ZrOsGe(11-21) surface in P-62m; the study of adsorption in HSE06 (starting from r2SCAN's structures); H adsorption energy (HSE06): -1.42 eV
ordered Sn0.5Ge0.5Se(010) surface in Pmc21; the study of adsorption in HSE06 (starting from r2SCAN+rVV10's structures); H adsorption energy (HSE06): 0.99 eV
KGaTe2(110) surface in I-42d; the study of adsorption in HSE06 (starting from r2SCAN's structures); H adsorption energy (HSE06): 0.77 eV
Pt3Cd2(121) surface in P4/m; the study of adsorption in HSE06 (starting from r2SCAN's structures); H adsorption energy (HSE06): -0.74 eV; energy of adsorption of CO from the Heyd–Scuseria–Ernzerhof (HSE06) functional: -1.916 eV; HSE06-calculated ΔE_H* − ΔE_CO*: 1.17 eV